crystal; case; method; remark; ε(0/-1) − E_VBM, a-Si₃N₄ [eV]
O vacancy with added N near the interface of SiO2 on Si3N4; 0.2 Å into the amorphous Si3N4 from interface 1; hybrid DFT (HSE06); "one site in one model; this method missed its lab check"; 1.32